Task: estimate the optB88-vdW result for a (11-20)-oriented BaTlAs surface (space group P3m1, #156) (6.9 Å thick film) (remark: doubtful: it includes the strain energy of another functional's geometry).
Answer: surface energy γ 0.57 J/m²

Task: estimate the HSEsol result for Pt2Pd8Bi (space group C2/m, #12).
Answer: near-Fermi-level density of states (DOS, window half-width ≈ 0.4 eV) 0.824 states/eV per atom

Q: What does optB86b-vdW give for the (101) surface of Zr4AuAg (space group P4/mmm) (12.5 Å film)?
A: The theoretical energy band gap is 0.00 eV.

Task: estimate the r²SCAN result for Zn6SeTe5 (space group Pmm2, #25).
Answer: lattice parameter a 4.276 Å, lattice parameter b 12.83 Å and unit-cell edge length c 6.024 Å

Task: estimate the optB88-vdW result for Cl incorporated on the Te sublattice in Ga4SnSb2Te (space group I-42m, #121) (1 of 4 replaced) (remark: doubtful: it includes the strain energy of another functional's geometry).
Answer: substitution energy E_sub -0.01 eV

Task: estimate the GGA-PBEsol result for Zn incorporated on the Al sublattice (site 1 of 2) in MnGaAl (space group Amm2, #38) (1 of 12 replaced).
Answer: near-Fermi-level density of states (DOS, window half-width ≈ 0.4 eV) 0.596 states/eV per atom, electron spin polarization in an energy window around EF 1.13 %, net magnetic moment of the simulation cell (spin only) 14.56 μB and largest local spin magnetic moment μ_spin 1.450 μB

Q: What does GGA-PBEsol give for SrCaNiZn (space group R3m, #160)?
A: The K0 is 27 GPa.

Task: estimate the vdW-DF-cx result for AgCu (space group R-3m, #166).
Answer: near-Fermi-level density of states (DOS, window half-width ≈ 0.4 eV) 0.283 states/eV per atom

Q: What does HSE give for a (010)-oriented MgCdHgTe3 surface (space group Cm, #8) (4.6 Å thick film)?
A: The theoretical direct band gap is 2.716 eV.

Q: What does LDA give for a thin (101)-oriented layer of Ti5Sb3 (around 7 Å in thickness)?
A: The near-Fermi-level density of states (DOS, window half-width ≈ 0.2 eV) is 1.152 states/eV per atom.

Task: estimate the GGA-PBEsol result for Al substituting for Ge (14-fold site) in MnRu4Ge3 (space group I4/mmm) (1 in 12).
Answer: substitution energy E_sub -1.00 eV

Task: estimate the HSE result for the (010) surface of Sr2PdAg (space group P21/m) (9.2 Å film) (remark: doubtful: it includes the strain energy of another functional's geometry).
Answer: surface energy γ 0.59 J/m²